CuCoPtS4 (Imma) | r2SCAN | cohesive energy with spin-orbit coupling: 4.14 eV/atom
sodium platinum sulfide Na2PtS2 (Cmc21) | r2SCAN | cohesive energy with spin-orbit coupling: 3.65 eV/atom
lanthanum magnesium hafnium oxide La2MgHfO6 (P21/c) | r2SCAN | cohesive energy with spin-orbit coupling: 6.88 eV/atom
platinum vanadium oxide PtVO4 (I41md) | r2SCAN | cohesive energy with spin-orbit coupling: 5.19 eV/atom
lanthanum platinum oxide La2Pt2O5 (P42/m) | r2SCAN | cohesive energy with spin-orbit coupling: 5.95 eV/atom
hafnium chloride HfCl4 (P2/c) | r2SCAN+rVV10 | cohesive energy with spin-orbit coupling: 4.46 eV/atom [observed: cohesive energy 4.33 eV per atom (heats of formation)]
lanthanum hafnium oxide La2Hf2O7 (Cmc21) | r2SCAN | cohesive energy with spin-orbit coupling: 7.39 eV/atom
magnesium tungsten oxide MgWO4 (P2/c) | r2SCAN | cohesive energy with spin-orbit coupling: 6.04 eV/atom
calcium platinum oxide CaPtO3 (Cmcm) | r2SCAN | cohesive energy with spin-orbit coupling: 4.96 eV/atom
magnesium tantalum oxide MgTa2O6 (P321) | r2SCAN | cohesive energy with spin-orbit coupling: 6.87 eV/atom
rhodium tantalum oxide RhTaO4 (I41md) | r2SCAN | cohesive energy with spin-orbit coupling: 6.21 eV/atom
potassium copper hafnium sulfide KCuHfS3 (Cmcm) | r2SCAN | cohesive energy with spin-orbit coupling: 4.74 eV/atom